First-principles data

formula	system	theory	remark	lower bound on log10(r_uptake on W(110) / r_uptake on SiO2) at 150 °C	lower bound on log10(r_uptake on W(110) / r_uptake on SiO2) at 250 °C	lower bound on log10(r_uptake on W(110) / r_uptake on SiO2) at 350 °C	upper limit of log10(R_W(110)/R_SiO2) for uptake at 150 °C	upper limit of log10(R_W(110)/R_SiO2) for uptake at 250 °C	upper limit of log10(R_W(110)/R_SiO2) for uptake at 350 °C
bare W(110) vs. a-SiO2 (4.1 OH/nm²)	initial uptake of trichloro(cyclopentadienyl)hafnium after the inhibitor acetylacetone (enol) (100 Pa; a full layer wherever it stays), precursor at 10 Pa	transition-state theory on r2SCAN+rVV10 (no better than guessing on published processes)	this method missed its lab check on sticking probabilities; first steps on ideal surfaces, not a film's selectivity; one patch of a glass that a learned potential made; the limits are for a further step that takes 1 s or no time; the slab has a lower form; this approach missed its lab check on selectivity; uptake on SiO2 may be too low; uptake on W(110) is rough	-21.2	-17.7	-16.8	-19.2	-15.4	-12.8